Computed values

monoclinic HfO2 (#14), F–Sc complex (FO–ScHf), charge +1, spin 1/2, on the O site with 3 Hf at a mean 2.08 Å, about C1 symmetry, nucleus: O with 3 Hf at 2.04 to 2.19 Å, 2.69 Å from the atom with the most spin by r2SCAN on HSE06 geometries → ¹⁷O nuclear quadrupole coupling e²Qq/h -1.75 MHz, Voronoi spin population of the atom 0.085 electrons
alpha-Al2O3, substitutional Se impurity at the O site (SeO), charge +1, spin 1/2, about C2 symmetry, nucleus: O with 4 Al at 1.89 to 2.05 Å, 2.72 Å from the atom with the most spin, mean of 2 alike by r2SCAN on HSE06 geometries (remark: this charge is never the stable one) → ¹⁷O nuclear quadrupole coupling e²Qq/h 1.96 MHz, Voronoi spin population of the atom 0.086 electrons